Calculated properties

When cubic Cu1 Mg1 Rh1 Sc1 (F$\bar{4}$3m, No. 216) is calculated with DFT (r2SCAN), the ⟨q$_{Bader}$⟩(Sc) is 1.55 e, the ⟨q$_{Bader}$⟩(Mg) is 1.56 e, the ⟨q$_{Bader}$⟩(Rh) is -2.06 e and the ⟨q$_{Bader}$⟩(Cu) is -1.06 e.
We ran DFT (r2SCAN) on BiSnF5 (C2/c) and found that its ⟨q$_{Bader}$⟩(Bi) is 2.29 e, its ⟨q$_{Bader}$⟩(Sn) is 1.63 e and its ⟨q$_{Bader}$⟩(F) is -0.78 e.
We ran DFT (r2SCAN) on tetragonal Ag1 Ca2 Pt4 Sb3 (P$\bar{4}$m2, No. 115) and found that its ⟨q$_{Bader}$⟩(Ca) is 1.49 e, its ⟨q$_{Bader}$⟩(Pt) is -1.02 e, its ⟨q$_{Bader}$⟩(Ag) is 0.00 e and its ⟨q$_{Bader}$⟩(Sb) is 0.37 e.
When tetragonal Fe13 Pb1 Pr6 (I4/mcm, No. 140) is calculated with DFT (r2SCAN), the ⟨q$_{Bader}$⟩(Pr) is 1.06 e, the ⟨q$_{Bader}$⟩(Fe) is -0.33 e and the ⟨q$_{Bader}$⟩(Pb) is -2.03 e.
We ran DFT (r2SCAN) on orthorhombic Cu1 V9 (Cmmm, No. 65) and found that its ⟨q$_{Bader}$⟩(V) is 0.07 e and its ⟨q$_{Bader}$⟩(Cu) is -0.60 e.
When orthorhombic Ir5 Mn1 Zr6 (Cmmm, No. 65) is calculated with DFT (r2SCAN), the ⟨q$_{Bader}$⟩(Zr) is 1.61 e, the ⟨q$_{Bader}$⟩(Mn) is -0.36 e and the ⟨q$_{Bader}$⟩(Ir) is -1.86 e.
We ran r²SCAN+U on tetragonal F10 Mn1 Sr4 (I4/m, No. 87) and found that its ⟨q$_{Bader}$⟩(Sr) is 1.72 e, its ⟨q$_{Bader}$⟩(Mn) is 1.69 e and its ⟨q$_{Bader}$⟩(F) is -0.85 e.
We ran r²SCAN+rVV10 on monoclinic As1 Ba6 Br3 N2 (C2/m, No. 12) and found that its ⟨q$_{Bader}$⟩(Ba) is 1.34 e, its ⟨q$_{Bader}$⟩(As) is -1.81 e, its ⟨q$_{Bader}$⟩(N) is -1.87 e and its ⟨q$_{Bader}$⟩(Br) is -0.83 e.
We ran r²SCAN+U+rVV10 on trigonal Cl6 Cs1 Ho1 Mn1 (P312, No. 149) and found that its ⟨q$_{Bader}$⟩(Cs) is 0.90 e, its ⟨q$_{Bader}$⟩(Ho) is 2.13 e, its ⟨q$_{Bader}$⟩(Mn) is 1.46 e and its ⟨q$_{Bader}$⟩(Cl) is -0.75 e.
When trigonal F9 Mn2 Sn1 Tl3 (P$\bar{3}$m1, No. 164) is calculated with r²SCAN+U, the ⟨q$_{Bader}$⟩(Tl) is 0.87 e, the ⟨q$_{Bader}$⟩(Mn) is 1.64 e, the ⟨q$_{Bader}$⟩(Sn) is 1.67 e and the ⟨q$_{Bader}$⟩(F) is -0.84 e.
When monoclinic S2 Se2 V3 (C2/m, No. 12) is calculated with DFT (r2SCAN), the ⟨q$_{Bader}$⟩(V) is 1.40 e, the ⟨q$_{Bader}$⟩(Se) is -1.01 e and the ⟨q$_{Bader}$⟩(S) is -1.09 e.
We ran r²SCAN+rVV10 on rhombohedral Ca2 S1 (R$\bar{3}$m, No. 166) and found that its ⟨q$_{Bader}$⟩(S) is -1.58 e.
We ran DFT (r2SCAN) on monoclinic B3 Ca5 F1 O9 (Cm, No. 8) and found that its ⟨q$_{Bader}$⟩(Ca) is 1.63 e, its ⟨q$_{Bader}$⟩(B) is 2.40 e, its ⟨q$_{Bader}$⟩(O) is -1.61 e and its ⟨q$_{Bader}$⟩(F) is -0.87 e.
We ran r²SCAN+U on trigonal Ba3 Fe2 O9 Tc1 (P$\bar{3}$m1, No. 164) and found that its ⟨q$_{Bader}$⟩(Ba) is 1.59 e, its ⟨q$_{Bader}$⟩(Fe) is 1.88 e, its ⟨q$_{Bader}$⟩(Tc) is 2.48 e and its ⟨q$_{Bader}$⟩(O) is -1.22 e.
We ran DFT (r2SCAN) on rhombohedral Mg1 N1 Zr2 (R3m, No. 160) and found that its ⟨q$_{Bader}$⟩(Zr) is 0.72 e.
We ran DFT (r2SCAN) on NaTlP2O7 (P-1) and found that its ⟨q$_{Bader}$⟩(Na) is 0.91 e, its ⟨q$_{Bader}$⟩(Tl) is 1.82 e, its ⟨q$_{Bader}$⟩(P) is 3.87 e and its ⟨q$_{Bader}$⟩(O) is -1.50 e.